Calculated properties

one Cu adatom at the A step of Rh(111), the step with a square microfacet | DFT-PBEsol | first-neighbor distance to Rh at the foot of the step: 2.48 Å | Bader charge at the foot of the step: 0.16 e | size of the Hirshfeld local spin moment at the step foot: 0.00 Bohr magnetons